Simulation summary

r²SCAN+rVV10//rev-vdW-DF2 gives the elementary step RhH(PF$_3$)$_4$* → RhH(PF$_3$)$_3$* + PF$_3$* on Si-terminated RhSi(011) in the MnP structure (b < a < c setting) (remark: this method puts whole depositions too far uphill) a ΔE$_{rxn}$ (species adsorbed separately) of -2.60 eV.